Computed values

GFN1-xTB (tight binding) run on monoclinic ordered GaP0.6As0.4 in Cm finished: elastic Debye temperature = 332.9 K
DFT (LDA) run on epsilon-zirconium dihydride in I4/mmm finished: elastic Debye temperature = 394.9 K
DFT-PBE run on galena (PbS) in Fm-3m, started as Pmmn finished: elastic Debye temperature = 220.5 K [measured: Debye temperature 227 K (200 K, calorimetric)]
DFT-r2SCAN run on InGa2N3 in P3m1 finished: elastic Debye temperature = 509.0 K